When an O atom (bonded to 2 In, 1 Ga and 1 Zn; 3.42 Å from the defect) at interstitial H (charge +1; as a hydroxyl; nearest metals Ga at 2.3 Å, In at 2.6 Å, Ga at 2.6 Å, Zn at 2.7 Å and Ga at 2.9 Å) in amorphous InGaZnO4 is calculated with r2SCAN meta-GGA (remark: not checked against measurements; a learned potential made the glass; without the cell's charged background, about 0.2 eV higher per unit of positive charge; with the core hole its sign may differ), the initial-state oxygen 1s core-electron binding energy minus its mean value in the film without defects is -0.37 eV and the O 1s BE shift (initial state only, same atom, defective minus pristine) is -0.04 eV.

When an O atom (bonded to 3 Ga; 3.34 Å from the defect) at interstitial H (charge -1; as a hydroxyl; nearest metals Ga at 2.6 Å, Ga at 2.6 Å, Ga at 2.8 Å, Ga at 2.8 Å and Ga at 2.9 Å) in amorphous Ga2O3 is calculated with r2SCAN meta-GGA (remark: not checked against measurements; a learned potential made the glass; metals trap two of the electrons, and in HSE06 such forms are almost never as stable as charge +1; without the cell's charged background, about 0.2 eV higher per unit of positive charge; with the core hole its sign may differ), the initial-state oxygen 1s core-electron binding energy minus its mean value in the film without defects is 0.05 eV and the O 1s BE shift (initial state only, same atom, defective minus pristine) is -0.21 eV.

We ran r2SCAN meta-GGA on an O atom (bonded to 2 In, 1 Ga and 1 Zn; 3.62 Å from the defect) at interstitial H (charge +1; as a hydroxyl; nearest metals Zn at 2.5 Å, Zn at 2.6 Å, In at 2.6 Å, In at 2.6 Å and In at 2.8 Å) in amorphous In-Ga-Zn-O (In:Ga:Zn = 5:1:6) (remark: not checked against measurements; a learned potential made the glass; without the cell's charged background, about 0.2 eV higher per unit of positive charge; with the core hole its sign may differ) and found that its initial-state oxygen 1s core-electron binding energy minus its mean value in the film without defects is 0.99 eV and its O 1s BE shift (initial state only, same atom, defective minus pristine) is -0.02 eV.

We ran r2SCAN meta-GGA on an O atom (bonded to 1 In, 1 Ga and 1 Zn; 2.83 Å from the defect) at an O vacancy holding two H (charge 0; as two H on metals; the missing O was bonded to 1 In, 2 Ga and 1 Zn; nearest metals Ga at 1.8 Å, Ga at 2.1 Å, In at 2.1 Å, Zn at 2.6 Å and Zn at 3.6 Å) in amorphous In-Ga-Zn-O (In:Ga:Zn = 1:2:1) (remark: not checked against measurements; a learned potential made the glass; with the core hole its sign may differ) and found that its initial-state oxygen 1s core-electron binding energy minus its mean value in the film without defects is 0.07 eV and its O 1s BE shift (initial state only, same atom, defective minus pristine) is 0.12 eV.

When an O atom (bonded to 2 Ga and 1 Zn; 3.67 Å from the defect) at an O vacancy holding one H (charge +1; as H on metal; the missing O was bonded to 3 Ga and 1 Zn; nearest metals Ga at 1.8 Å, Ga at 2.2 Å, Ga at 2.3 Å, Zn at 2.3 Å and Ga at 2.9 Å) in amorphous In-Ga-Zn oxide (In:Ga:Zn = 1:3:2) is calculated with r2SCAN meta-GGA (remark: not checked against measurements; a learned potential made the glass; without the cell's charged background, about 0.2 eV higher per unit of positive charge; with the core hole its sign may differ), the initial-state oxygen 1s core-electron binding energy minus its mean value in the film without defects is 0.18 eV and the O 1s BE shift (initial state only, same atom, defective minus pristine) is 0.17 eV.

When an O atom (bonded to 2 In and 1 Zn; to 3 In and 1 Zn without the defect; 3.28 Å from the defect) at an O vacancy (charge 0; the missing O was bonded to 3 In and 1 Ga; nearest metals Ga at 1.6 Å, In at 1.8 Å, In at 2.4 Å, In at 2.7 Å and In at 3.4 Å) in amorphous In-Ga-Zn-O (In:Ga:Zn = 3:1:1) is calculated with r2SCAN meta-GGA (remark: not checked against measurements; a learned potential made the glass; with the core hole its sign may differ), the initial-state oxygen 1s core-electron binding energy minus its mean value in the film without defects is -0.39 eV and the O 1s BE shift (initial state only, same atom, defective minus pristine) is -0.07 eV.

When an O atom (bonded to 4 In; 3.07 Å from the defect) at interstitial H (charge -1; as H on metal; nearest metals In at 1.9 Å, In at 2.2 Å, In at 2.5 Å, In at 3.4 Å and In at 3.6 Å) in amorphous In-Ga-Zn-O (In:Ga:Zn = 10:1:1) is calculated with r2SCAN meta-GGA (remark: not checked against measurements; a learned potential made the glass; usually not the lowest form at this charge; includes a lasting rearrangement of the glass; without the cell's charged background, about 0.2 eV higher per unit of positive charge; with the core hole its sign may differ), the initial-state oxygen 1s core-electron binding energy minus its mean value in the film without defects is -0.24 eV and the O 1s BE shift (initial state only, same atom, defective minus pristine) is 0.05 eV.

We ran r2SCAN meta-GGA on an O atom (bonded to 3 In and 1 Zn; 3.51 Å from the defect) at interstitial H (charge +1; as a hydroxyl; nearest metals In at 2.6 Å, In at 2.7 Å, In at 2.7 Å, Zn at 2.8 Å and Ga at 3.2 Å) in amorphous In-Ga-Zn-O (In:Ga:Zn = 2:1:1) (remark: not checked against measurements; a learned potential made the glass; without the cell's charged background, about 0.2 eV higher per unit of positive charge; with the core hole its sign may differ) and found that its initial-state oxygen 1s core-electron binding energy minus its mean value in the film without defects is 0.55 eV and its O 1s BE shift (initial state only, same atom, defective minus pristine) is 0.29 eV.